hexagonal Zr5CuBi3(10-10) surface [P63/mcm, no. 193] by DFT-PBEsol -> surface energy σ 1.19 J m⁻²
ThSnN [P4/nmm] by DFT-HSE06 -> theoretical VBM–CBM gap 0.00 eV
hexagonal MnSb(20-21) surface by DFT-r2SCAN -> workfunction 4.36 eV
cubic Gd3InO6 [Ia-3, no. 206] by DFT-HSE06 -> theoretical smallest direct band-gap energy E_g,dir 3.74 eV
tetragonal Mg4CdTl3(104) surface [P4/mmm, no. 123] by DFT-r2SCAN -> surface energy σ 0.45 J m⁻²
orthorhombic Ca23MnHf4O32 [Cmmm, no. 65] by r²SCAN0 -> density ρ 4.30 g cm⁻³, energy relative to the most stable decomposition products 19 meV atom⁻¹
2Ha-TaSe2 by r²SCAN+rVV10 -> density ρ 8.43 g cm⁻³ [experiment: density = 8.66 g/cm³ (2H)]
cubic U4Os7Si6 [Im-3m, no. 229], no spin by DFT-r2SCAN -> mean atomic volume 16.0 Å^3/atom
orthorhombic Li3Ag7Sn2 [Fmmm, no. 69] by DFT-r2SCAN -> mean atomic volume 17.6 Å^3/atom
cubic LiCa4B3N6(110) surface [Im-3m, no. 229] by DFT-r2SCAN -> surface energy σ 1.37 J m⁻²
spinel AlV2O4(101) surface [Fd-3m, no. 227] by DFT-r2SCAN -> surface energy σ 2.22 J m⁻²
triclinic Pb8Ge7VF48 [P-1, no. 2] by DFT-r2SCAN (remark: the magnetic order is undecided) -> magnetic moment per atom 0.02 μB per atom
monoclinic ordered Sn0.5Ge0.5Te [Pm, no. 6], P(Te) by the study of a defect (r²SCAN+rVV10, against HSE06's band edges) -> energy of formation of the defect with the Fermi energy at the gap centre, in the growth limit that favours it 0.22 eV
alpha-Y2Si2O7 [P-1, no. 2] by DFT-HSE06 -> theoretical smallest direct band-gap energy E_g,dir 6.68 eV
monoclinic Ba2Cu2HfSe5 [C2/m, no. 12] by DFT-r2SCAN -> electronic contribution to the dielectric constant from r2SCAN 8.35
orthorhombic TiO(SO4) [Pnma, no. 62] by derived from a search for surface states (r²SCAN) -> semilocal E_g(surface)/E_g(bulk) 90 %
UNi4Cu [F-43m], (210) surface by DFT-r2SCAN -> workfunction 3.92 eV
hexagonal ReCu72Si23 [P-6m2, no. 187], no spin by DFT-r2SCAN -> density ρ 8.01 g cm⁻³, cohesive energy E_c 4.14 eV/atom, electronic DOS g(E_F) 0.296 per eV per atom
Mn13Al4Sb2Si2O28 [C2/m] by r²SCAN+U -> O vacancy formation energy E_vac at the surface 5.74 eV
monoclinic Ba8V7O22 [C2/m, no. 12] by r²SCAN+U (remark: the magnetic order is undecided) -> magnetic moment per atom 0.19 μB per atom
triclinic Cu8Zn7Mo12O48 [P1, no. 1], V(O)^×, O-rich by DFT-r2SCAN -> ΔE_f 3.36 eV
tetragonal ordered CdTe0.25Se0.75 [I-42m, no. 121] by r²SCAN+rVV10 -> density ρ 5.66 g cm⁻³, energy relative to the most stable decomposition products 8 meV atom⁻¹, cohesive energy E_c 2.66 eV/atom
mitrofanovite Pt3Te4 [R-3m, no. 166] by r²SCAN+rVV10 -> density ρ 10.97 g cm⁻³, energy relative to the most stable decomposition products -6 meV atom⁻¹, cohesive energy E_c 4.46 eV/atom, electronic DOS g(E_F) 0.29 per eV per atom
tetragonal Tl4CdI6 [P4/mnc, no. 128] by r²SCAN+rVV10 -> magnetic moment per atom 0.00 μB per atom